Calculated properties

[rev-vdW-DF2] c-CCHCHCHCH on NiSi(111) with mixed Ni/Si termination (remark: this method missed its lab check): formation energy (against CH4(g) and H2(g)) = 5.24 eV
[r²SCAN+rVV10//rev-vdW-DF2] CH3CH(C)CH3 adsorbed on Al-terminated γ-TiAl(110) (remark: the same calculation in rev-vdW-DF2 missed its lab check; the slab's lower magnetic state isn't used): formation energy (against CH4(g) and H2(g)) = 2.90 eV